{"compound": "OH-terminated a-SiO2, 4.1 OH/nm²", "system": "etch step (*O)2SiF(OH) + HF(g) + H2O(g) → (*O)2SiF2 + H2O(g) + H2O(g) (HF replacing OH, with H2O as the proton's relay), at a site where one Si atom starts bonded to F at 1.59, O at 1.59, O at 1.61, O at 1.63 Å, 1.45 nm² cell", "method": "r²SCAN+rVV10", "remark": "not checked against measurements; one patch of a glass that a learned potential made; one site of one small amorphous model; the reference surface relaxed to a lower form; the surface is metastable, as it has a lower form", "total adsorption energy of both molecules before reaction, negative if bound [eV]": -1.43, "overall reaction energy, separated reactants to separated products [eV]": -0.29}
{"compound": "amorphous Si3N4 with 4.3 NH2 and 4.3 NH per 100 Å² of surface", "system": "1-octanethiol adsorbed, 2.33 nm² cell", "method": "rev-vdW-DF2//r²SCAN+rVV10", "remark": "not checked against measurements; one patch of a glass that a learned potential made; the slab has a lower form", "non-dissociative adsorption energy (negative if bound) [eV]": -0.96}
{"compound": "the reaction Ru(EtCp)2* → Ru(cyclo[C(CH2CH3)CCHCHCH])(EtCp)* + H* on Ru(10-15)", "method": "harmonic transition-state theory on optB88-vdW//rev-vdW-DF2", "remark": "the same calculation in rev-vdW-DF2 missed its lab check on barriers; the barrier may be too low, as DFT didn't follow the whole path", "lg(k_fwd/s⁻¹) at 200 °C": 8.1, "lg(k_fwd/s⁻¹) at 300 °C": 8.9, "lg(k_fwd/s⁻¹) at 400 °C": 9.4, "log10(k_rev/s⁻¹) at 300 °C, per site at unit coverages": -11.5, "common logarithm of the reaction probability per molecule striking the surface from the gas at 300 °C": 0.0}
{"compound": "amorphous InGaZnO4 of low density (5.53 g/cm³)", "system": "In atom (bonded to 6 O at 2.10 to 2.28 Å), defect-free, quenched sample 3", "method": "LAK on r²SCAN geometries", "remark": "such values missed their lab check, which had only other elements; a learned potential made the glass", "¹¹⁵In quadrupole coupling C_Q (eQV_zz/h) [MHz]": 72}
{"compound": "HfO2 in the polar orthorhombic Pca2_1 phase", "system": "(101) film at -2% biaxial strain, uniform polarization reversal with the polar and spacer layers swapping roles", "method": "PBEsol", "remark": "the same calculation in r2SCAN+rVV10 missed its lab check; real films switch at far lower fields", "intrinsic coercive field from the maximum slope of the switching path, forward [MV/cm]": 11.3, "intrinsic Ec from the steepest slope of the path (backward) [MV/cm]": 11.3}
{"compound": "benzotriazole adsorbed on TiN(111), with a full layer of O in the places of the next N", "system": "coverage 1.08 per nm², intact", "method": "r²SCAN+rVV10", "remark": "an idealized termination; a bond of the surface opens", "E_def,surf [eV]": 1.59, "adsorbate deformation energy [eV]": 0.10, "interaction energy (E_int) of the distorted fragments, adsorbate and surface [eV]": -2.55, "non-local van der Waals contribution to the adsorption energy [eV]": -0.44}
{"compound": "one Mn atom on free-standing monolayer 1H-WSe2 with O in place of one Se of the upper face", "method": "r²SCAN+rVV10", "remark": "this method missed its lab check", "depth of the deepest binding site below the free-atom energy (positive if bound) [eV]": 1.13, "saddle-point energy for passing through, measured from the free-atom limit [eV]": 0.85, "formation energy at the most stable site, referenced to bulk Mn [eV]": 2.32, "transition-state energy for passing through the sheet, relative to bulk Mn [eV]": 4.31, "ΔE at the most stable site, relative to an adatom on the defect-free sheet [eV]": -0.62, "ETS for penetration vs. adatom on the pristine sheet [eV]": 1.36}
{"compound": "Si(OEt)4 adsorbed on bare Si(100), with buckled dimers (p(2×2))", "system": "coverage 0.85 per nm², intact", "method": "RPBE-D3//r²SCAN+rVV10", "remark": "the same calculation in r2SCAN+rVV10 missed its lab check; at best metastable, as a reacted form is lower in r2SCAN+rVV10", "adsorption energy (negative if bound) [eV]": -1.25}
{"compound": "zinc-blende SiC", "system": "chlorine interstitial migration, path: the lowest for long-range travel, charge +1", "method": "HSE06", "remark": "a rival form or path lies close; not checked against measurements", "ΔVm (> 0 if the migration barrier rises under compression) [Å3]": 1.0, "strain derivative of the migration barrier for biaxial strain in the (001) plane (tensile positive), minimum over orientations [meV/%]": -56, "highest slope of migration energy vs. tensile biaxial strain in the (001) plane among hop orientations [meV/%]": 55, "minimum strain derivative of the migration barrier over orientations, uniaxial stress along [110] (tensile strain positive) [meV/%]": -75, "(∂Em/∂ε)_max over orientations, uniaxial stress along [110], tension positive [meV/%]": 133}
{"compound": "amorphous indium-zinc oxide (5:1 In:Zn)", "system": "In atom (with a share of the trapped electrons; neighbours O at 2.14, 2.16, 2.20 and 2.34 Å; nearest metal In at 3.08 Å; 3.84 Å from the defect) at interstitial H (charge -1; as a hydroxyl; nearest metals In at 2.7 Å, In at 2.8 Å, In at 2.8 Å, In at 2.8 Å and In at 2.9 Å)", "method": "HSE06 on r²SCAN geometries", "remark": "such values missed their lab check, which had only other elements; a learned potential made the glass; metals trap two of the electrons, and in HSE06 such forms are almost never as stable as charge +1; includes a lasting rearrangement of the glass", "¹¹⁵In quadrupole coupling C_Q (eQV_zz/h) [MHz]": 163, "electric field gradient asymmetry parameter": 0.27}
{"compound": "gaseous SnCl3(NiPr2)", "method": "PBE0-D3(BJ)", "shortest Sn-Cl distance, centre to ligand [angstrom]": 2.308, "d_max(Sn-Cl), center to ligand [angstrom]": 2.323, "interatomic distance between the central tin atom and the nitrogen atom of the ligand [angstrom]": 1.987, "IAO atomic charge at the Sn center [e]": 1.32, "q_Bader(Sn), central atom [e]": 2.08}
{"compound": "bare rutile TiO2(110)", "system": "ordered monolayer of the thiol C18H38S (R-SH → RS* + H*, R = octadecyl, H* on a surface anion), 5.23 molecules per nm², 2 per cell", "method": "r²SCAN+rVV10 on rev-vdW-DF2 geometries", "remark": "not checked against measurements; sensitive to the slab's thickness; not every molecule is bonded to the surface; protons moved, so the layer isn't quite the equation's product", "ΔE_rxn per molecule (vs uncoated surface + gas, negative if favourable) [eV]": -2.14}